Computed values

r2SCAN predicts that germanium on the antimony site (Ge_Sb) in α-magnesium silver antimonide (1 in 8) has a density of states within about 0.4 eV of the Fermi level of 0.194 states/eV per atom.
AM05 gives a neutral magnesium vacancy (V_Mg) in MgTiPd in P4/nmm, #129 (54-atom cell) a density of states within about 0.4 eV of the Fermi level of 0.598 states/eV per atom.
MVS gives a neutral ruthenium vacancy (V_Ru) in La₂Ru₂GeSi in P4mm, #99 (24-atom cell) a density of states within about 0.4 eV of the Fermi level of 0.715 states/eV per atom.
AM05 predicts that a neutral Zr-on-Pt antisite (next to 4 Pt, 7 Zn and 1 Zr) in ZrPt6Zn5 in C2/m (36-atom cell) has a density of states within about 0.4 eV of the Fermi level of 0.319 states/eV per atom.
vdW-DF3-opt2 gives cadmium on the indium site (Cd_In) in ZrRhNiIn in F4̄3m, #216 (1 in 8) a density of states within about 0.4 eV of the Fermi level of 0.783 states/eV per atom.
TM predicts that lead on the platinum site (Pb_Pt) (next to 3 Al and 5 Ru) in Ru₃Pt₄NiAl₄ in Cm, #8 (1 in 12) has a density of states within about 0.4 eV of the Fermi level of 0.726 states/eV per atom.
r2SCAN predicts that neutral magnesium on the nickel site (Mg_Ni) in MgRh₂Ni in I4̄m2, #119 (32-atom cell) has a density of states within about 0.4 eV of the Fermi level of 0.967 states/eV per atom.
PBEsol gives a neutral platinum self-interstitial (Ptᵢ) in Sc₆PtBi₂ in P31m, #157 (27-atom cell) a density of states within about 0.4 eV of the Fermi level of 1.008 states/eV per atom.
r2SCAN gives a neutral germanium self-interstitial (Geᵢ) in SrCuGe in P4/nmm, #129 (24-atom cell) a density of states within about 0.4 eV of the Fermi level of 0.384 states/eV per atom.
r2SCAN predicts that a substitutional cobalt impurity (Co_Au) in body-centered cubic gold (3.12% Co) has a density of states within about 0.4 eV of the Fermi level of 0.278 states/eV per atom, a spin polarisation near the Fermi level of -3.60 %, a net spin moment of the cell of 2.023 μB and a largest spin moment on one atom of 2.108 μB.
optB88-vdW gives Nb2VIr5 in Amm2 a density of states within about 0.4 eV of the Fermi level of 0.773 states/eV per atom, a spin polarisation near the Fermi level of 3.93 % and a largest spin moment on one atom of 0.602 μB.
PBEsol predicts that ZrPtSe₂Te₂ in P3̄m1, #164 has a density of states within about 0.4 eV of the Fermi level of 0.324 states/eV per atom.
PBEsol predicts that Sb substituting for Sn in Pd7Sn in Fm-3m (1 in 4) has a density of states within about 0.4 eV of the Fermi level of 1.115 states/eV per atom.
r2SCAN+SOC gives TaNb5C3 in R3 a density of states within about 0.4 eV of the Fermi level of 0.365 states/eV per atom.
r2SCAN predicts that zinc on the aluminum site (Zn_Al) in RhPt₂CuAl₈ in P422, #89 (1 in 16) has a density of states within about 0.4 eV of the Fermi level of 0.376 states/eV per atom.
PBEsol predicts that a neutral rhodium vacancy (V_Rh) in ScRhNi₄ in F4̄3m, #216 (24-atom cell) has a density of states within about 0.4 eV of the Fermi level of 1.453 states/eV per atom, a net spin moment of the cell of 0.001 μB and a largest spin moment on one atom of 0.000 μB.
LDA predicts that chlorine on the selenium site (Cl_Se) in Sc₂Se in P6₃/mmc, #194 (1 in 8) has a density of states within about 0.4 eV of the Fermi level of 1.250 states/eV per atom.
PBEsol gives zinc on the iron site (Zn_Fe) in FeNiGa₂ in P4/mmm, #123 (1 in 8) (remark: doubtful) a density of states within about 0.4 eV of the Fermi level of 0.396 states/eV per atom, a spin polarisation near the Fermi level of -0.04 %, a net spin moment of the cell of 2.478 μB and a largest spin moment on one atom of 1.635 μB.
HSE06 gives Sc2Hf3NbN6 in C2/m a density of states within about 0.4 eV of the Fermi level of 0.206 states/eV per atom.
PBEsol predicts that a neutral oxygen vacancy (V_O) (site 2 of 4) in Ba₄Nb₃O₁₀ in I4/mmm, #139 (34-atom cell) has a density of states within about 0.4 eV of the Fermi level of 0.320 states/eV per atom.
r2SCAN predicts that magnesium on the silicon site (Mg_Si) (site 1 of 2) in diplatinum silicide in P31m, #157 (1 in 9) has a density of states within about 0.4 eV of the Fermi level of 0.252 states/eV per atom.
LAK predicts that AgSnBi in F4̄3m, #216 has a density of states within about 0.4 eV of the Fermi level of 0.401 states/eV per atom.
optPBE-vdW gives La6Cu3Zn10In2Ga9 in P2 (close pair) (remark: doubtful: the average over energy may be far from the value at the Fermi level itself, and can even change the other way) a density of states within about 0.4 eV of the Fermi level of 0.407 states/eV per atom.
r2SCAN+rVV10 predicts that antimony on the silicon site (Sb_Si) in diiron silicide in P3̄m1, #164 (25% Sb) has a density of states within about 0.4 eV of the Fermi level of 0.630 states/eV per atom, a spin polarisation near the Fermi level of -42.08 %, a net spin moment of the cell of 16.9 μB and a largest spin moment on one atom of 2.827 μB.